DFT results

With r2SCAN, we obtain for Cs2NaTaTe4 [I-42m] a mean electronic relative permittivity of 4.698 and a long-wavelength refractive index (mean over directions) of 2.167.